Crystal; Case; Theory; Remark; Isotropic ¹⁹F hyperfine coupling constant [MHz]; ¹⁹F dipolar hyperfine coupling T (A∥ = A_iso + 2T) [MHz]
wurtzite gallium(III) nitride; fluorine–aluminum complex (F_N–Al_Ga), charge +1, spin 1/2, about Cs symmetry, nucleus: F with 1 Al at 1.81 Å, part of the defect, 2.66 Å from the atom with the most spin; HSE06; "this charge is never the stable one; in a test radical the isotropic part was over 25% off the all-electron value"; 1507; 92.5